{"compound": "Si vacancy near the nitrided SiO2/4H-SiC interfaces on both polar faces", "system": "3.2 Å into the 4H-SiC from interface 1, the Si face, (0001), of 4H-SiC against nitrided SiO2, at a site bonded to 4 C", "method": "HISS", "remark": "one site in one model; the same calculation in HSE06 missed its lab check", "trap energy ET − EV for the -2/-3 transition, with EV of 4H-SiC [eV]": 3.15}
{"compound": "orthorhombic Si2CN4", "space_group": "Aea2, No. 41", "system": "Pt_i center", "method": "r²SCAN with HSE06 band edges", "remark": "a lower state may be missing; spin-orbit coupling matters here, and is left out; less sure for a partly filled d or f shell; a charge may not be stable; an unsure finite-size correction; the carriers may be the host's own; the host's gap may be too narrow", "(2-/3-) CTL above the VBM [eV]": 5.67, "(2-/3-) CTL below the CBM [eV]": 0.10}
{"compound": "unpassivated surface of amorphous Al2O3", "system": "etch step CF4(g) → CF3 (on 1 Al and 1 O) + F (on 1 Al) (CF4 breaking its C-F bond), 1.11 nm² slab model", "method": "transition-state theory on r²SCAN+rVV10", "remark": "not checked against measurements; one patch of a glass that a learned potential made", "log10 of the rate of passage through the TS in s⁻¹ per free site from the gas-phase reactant at 1 Torr and 25 °C": -17.4, "log10 of the rate of passage through the TS in s⁻¹ per free site from the gas-phase reactant at 1 Torr and 250 °C": -9.1, "log10 of the rate of passage through the TS in s⁻¹ per free site from the gas-phase reactant at 1 Torr and 600 °C": -4.4, "log10(k/s⁻¹) for barrier crossing from the adsorbed state at 25 °C": -11.9, "log10(k/s⁻¹) for barrier crossing from the adsorbed state at 250 °C": -1.6, "log10(k/s⁻¹) for barrier crossing from the adsorbed state at 600 °C": 3.9}
{"compound": "amorphous Ga-Zn mixed oxide with a molar Ga-to-Zn ratio of 1:5", "system": "O atom (bonded to 4 Zn; 3.85 Å from the defect) at interstitial H (charge -1; as a hydroxyl; nearest metals Ga at 2.3 Å, Zn at 2.6 Å, Zn at 2.7 Å, Ga at 2.7 Å and Ga at 3.4 Å)", "method": "LAK on r²SCAN geometries", "remark": "such values missed their lab check; a learned potential made the glass; metals trap two of the electrons, and in HSE06 such forms are almost never as stable as charge +1", "¹⁷O quadrupole coupling C_Q (eQV_zz/h) [MHz]": -2.43}
{"compound": "a single Ni adatom on Pt(111)", "method": "RPBE", "remark": "the same calculation in r2SCAN+rVV10 missed its lab check on barriers", "lowest hopping diffusion barrier [eV]": 0.217}
{"compound": "amorphous In-Zn oxide (In:Zn = 5:1)", "system": "O atom (of a hydroxyl; neighbours In at 2.18 Å (which has 6 O), In at 2.19 Å (5 O), In at 2.32 Å (6 O); H at 0.983 Å; 0.98 Å from the defect) at interstitial H (charge +1; as a hydroxyl; nearest metals Zn at 2.3 Å, In at 2.4 Å, In at 2.4 Å, In at 2.6 Å and In at 3.7 Å)", "method": "HSE06 ΔSCF on r²SCAN geometries", "remark": "a learned potential made the glass; without the cell's charged background, about 0.2 eV higher per unit of positive charge", "O 1s XPS binding energy shift vs. the mean over O atoms in the defect-free film [eV]": 1.63}
{"compound": "cubic Y2O3", "space_group": "Ia-3", "system": "Bi on Y's site, charge -3, spin 1/2, on the Y site with 6 O at a mean 2.28 Å, about C1 symmetry, nucleus: O with 3 Y at 2.13 to 2.25 Å, 2.85 Å from the atom with the most spin", "method": "r²SCAN on HSE06 geometries", "remark": "this charge is never the stable one; in a test radical the isotropic part was over 25% off the all-electron value", "a_iso(¹⁷O) [MHz]": -52.6, "uniaxial hyperfine constant b of the oxygen-17 nucleus (A∥ = a + 2b) [MHz]": -10.6}
{"compound": "ZrSSe (Se-Zr-S from the top) on GaSe in the AbbA CaB stacking", "system": "site order bottom to top, uppercase = anion, coherently strained layers", "method": "optB86b-vdW", "remark": "not checked against measurements", "electrostatic potential difference (vacuum above minus vacuum below) [mV]": -40.1, "interlayer shear mode of rigid layers [cm-1]": 11.7, "interlayer breathing mode frequency in the rigid-layer approximation [cm-1]": 28.9}
{"compound": "reaction Co(EtCp)2* → Co(cyclo[C(CHCH3)CHCHCHCH])(EtCp)* + H* on Co/Si-terminated CoSi2(110)", "method": "rev-vdW-DF2", "remark": "this method puts whole depositions too far uphill", "ΔE of reaction with adsorbates at infinite separation [eV]": 0.11}
{"compound": "InSb (F-43m) with Cd on 1.56% of the In sites (2.3×10²⁰ cm⁻³)", "system": "periodic array of neutral dopants, at the undoped r2SCAN+rVV10 lattice, no spin-orbit coupling", "method": "TASK on r²SCAN geometries", "remark": "the same calculation in HSE06 missed its lab check", "computed ΔEg on doping (host-like band edges) [eV]": -0.004}
{"compound": "InAs", "space_group": "F-43m", "system": "in shear on (001) along [100], other stresses relaxed", "method": "r²SCAN", "stored elastic energy under 1.4% shear deformation [meV per atom]": 0.7, "stored elastic energy under 3.5% shear deformation [meV per atom]": 4.1, "stored elastic energy under 7% shear deformation [meV per atom]": 16.7, "stored elastic energy under 10.5% shear deformation [meV per atom]": 37.5, "stored elastic energy under 14% shear deformation [meV per atom]": 66.2, "stored elastic energy under 17.5% shear deformation [meV per atom]": 103.0}
{"compound": "amorphous multicomponent oxide with In, Ga and Zn cations in a mole ratio of 3:1:1", "system": "In atom (bonded to 5 O at 2.07 to 2.29 Å), non-defective cell, melt-quench realization 8", "method": "HSE06 on r²SCAN geometries", "remark": "such values missed their lab check, which had only other elements; a learned potential made the glass", "¹¹⁵In NQCC (C_Q) [MHz]": -188}
{"compound": "second intermediate of Ti–O bond scission in Ti(OH)3–OTi(OH)3 (TiO2 cluster model) by HF2⁻ plus NH4⁺ in aqueous solution", "system": "3 further explicit waters, etchant at 1 mol/L, its parts already together, a path on which the metal first binds the new group; at this point: with the bond whole and a new group other than water on the metal", "method": "ωB97M-V/SMD//B3LYP-D4", "Ti–O(leaving group) Wiberg bond index": 1.2}
{"compound": "monoclinic HfO2", "space_group": "P21/c", "system": "Sc on Hf's site next to Si on Hf's site, charge -2, spin 1/2, about C1 symmetry, nucleus: O with 1 Si at 1.68 Å, 1 Hf at 2.09 Å and 1 Sc at 2.15 Å, 1.68 Å from the atom with the most spin", "method": "r²SCAN on HSE06 geometries", "remark": "in a test radical the isotropic part was over 25% off the all-electron value", "a_iso(¹⁷O) [MHz]": -34.5, "uniaxial hyperfine constant b of the oxygen-17 nucleus (A∥ = a + 2b) [MHz]": -8.39}
{"compound": "bare bixbyite-type In2O3(111)", "system": "ligand transfer O* + SiF4 → O-SiF3* + F*, which hands F to a top In atom (originally bonded to 5 O), A = 1.78 nm² per surface cell", "method": "r²SCAN+rVV10", "remark": "the saddle covers only a later part of the step", "QTAIM charge of the reacting In atom in the transition state [e]": 1.98, "QTAIM charge of the reacting O atom in the transition state [e]": -1.52, "QTAIM charge of the reacting Si atom in the transition state [e]": 3.37, "QTAIM charge of the reacting F atom in the transition state [e]": -0.79}
{"compound": "ferroelectric orthorhombic (Pca2_1) Hf0.5Zr0.5O2(001) sandwiched between short-circuited Si-terminated CoSi2(001) electrodes", "system": "8 cation planes thick, ordered alloy, fluorite-type CoSi2 strained to fit the film, abrupt single-domain model, polarization counted from cubic fluorite, with 1/2 F added for each outermost cation at its top interface, polarized away from the top interface, at the interface that the polarization points toward", "method": "r²SCAN+rVV10", "remark": "not checked against measurements; the electrode is strained by up to 5.1%; an electrode reconstructed", "distance between the film's outermost cation plane and the first electrode plane [Å]": 2.31, "buckling of the first electrode layer [Å]": 0.07, "area-normalized Bader charge of the adjacent half-electrode [e/nm²]": 1.68, "mean Bader charge q_Bader of the film's outermost O [e]": -1.49, "maximum height of the film's O atoms above its outermost cation plane [Å]": 0.62}
{"compound": "adsorbate-free Co(0001)", "system": "surface Co atom (bonded to 9 Co, and to Cl of the adsorbate; 0.1 Å above the adsorbate-free surface's top heavy atom; one of 6 alike) beside the adsorbed product of the step TiCl3* → TiCl2* + Cl* (earlier: TiCl4 dissociates at its bond to Cl), coverage 1.19 × 10¹⁴ cm⁻²", "method": "r²SCAN on r²SCAN+rVV10 geometries", "remark": "the product may have lower forms", "ground-state QTAIM charge of Co [e]": 0.13, "Bader charge of Co with the core hole (hole charge included) [e]": 0.00, "ground-state spin moment localized on Co [μ_B]": 1.86, "site-resolved Co spin moment after core-hole creation [μ_B]": 0.51, "initial-state Co 2p3/2 CLS range over like atoms (max − min) [eV]": 0.05}
{"compound": "single O atom adsorbed on Ag(100)", "method": "PBEsol", "remark": "not checked against measurements", "Eb of the adatom relative to the free atom (negative = bound) [eV]": -4.197}
{"compound": "amorphous In-Zn mixed oxide with a molar In-to-Zn ratio of 1:2", "system": "O atom (neighbours Zn at 2.00 Å (which has 3 O), Zn at 2.02 Å (4 O), In at 2.11 Å (4 O), In at 2.31 Å (6 O); 2.66 Å from the defect) at an O vacancy (charge 0; the missing O was bonded to 2 In and 2 Zn; nearest metals In at 1.8 Å, Zn at 1.8 Å, Zn at 2.5 Å, In at 2.7 Å and Zn at 3.1 Å)", "method": "LAK ΔSCF on r²SCAN geometries", "remark": "not checked against measurements; a learned potential made the glass", "O 1s XPS binding energy shift vs. the mean over O atoms in the defect-free film [eV]": 0.41}
{"compound": "Ge vacancy near the Al2O3/Ge(001) interface", "system": "site coordinated to 4 Ge in the Ge layer, 3.3 Å below its upper (001) interface with Al2O3 (interface 1)", "method": "r²SCAN", "remark": "one site in one model; includes a wider rearrangement of the stack; the defect moves or rebonds away from this site; its rebonding leaves an atom further out short of a bond; not converged with the cell's size; a charge may be bound only by the small cell; the same calculation in HSE06 missed its lab check", "Et − Ev (0/-1), Ge [eV]": 0.22}
{"compound": "N on O's site with added H near the interface of amorphous HfO2 on amorphous In2O3", "system": "5.5 Å into the amorphous In2O3 from interface 1", "method": "r²SCAN", "remark": "one site in one model; includes a wider rearrangement of the stack; an unsure charge correction; the passivant doesn't stay bonded at the defect; not checked against measurements", "binding energy with respect to atomic H (positive = exothermic binding), q = +4 → +4 [eV]": 2.87, "energy released on binding a free H atom, with the Fermi level at the valence-band maximum of amorphous In2O3 [eV]": 5.25, "Eb(H) at EF = midgap of a-In2O3 (vs. free H atom, Eb > 0 means bound) [eV]": 4.68, "binding energy Eb referenced to an isolated H atom, positive for a bound state, for the Fermi level at the conduction band minimum of amorphous In2O3 [eV]": 4.12}
{"compound": "CH3-precovered (5.2 nm⁻²), Si-terminated NiSi2(111) with adsorbed CH2", "system": "lateral cell area: 1.15 nm²", "method": "rev-vdW-DF2", "nearest surface Si distance from adsorbate C [Å]": 1.83, "nearest surface Ni distance from adsorbate C [Å]": 2.10, "longest intra-adsorbate C-H bond length [Å]": 1.10}
{"compound": "non-polar orthorhombic HfO2 (space group Pbcn) co-doped with 3.12 cat.% Mg and 6.25 cat.% Nb", "system": "cell and ions relaxed to zero stress, single Hf29Nb2MgO64 SQS cell", "method": "r²SCAN+rVV10", "remark": "not checked against measurements", "energy difference from the polar Pca2_1 phase, E − E(Pca2_1) [meV per formula unit]": 54.6}
{"compound": "amorphous Ga-Zn mixed oxide with a molar Ga-to-Zn ratio of 1:2", "system": "Zn atom (neighbours O at 1.93, 1.93 and 1.99 Å; H at 1.70 Å; nearest metal Ga at 2.95 Å; 1.7 Å from the defect) at interstitial H (charge -1; as H on metal; nearest metals Zn at 1.7 Å, Ga at 1.7 Å, Ga at 2.7 Å, Zn at 2.8 Å and Zn at 3.1 Å)", "method": "HSE06 ΔSCF on r²SCAN geometries", "remark": "not checked against measurements; a learned potential made the glass; usually not the lowest form at this charge; without the cell's charged background, about 0.2 eV higher per unit of positive charge", "Zn 2p XPS binding energy shift vs. the mean over Zn atoms in the defect-free film [eV]": 0.15}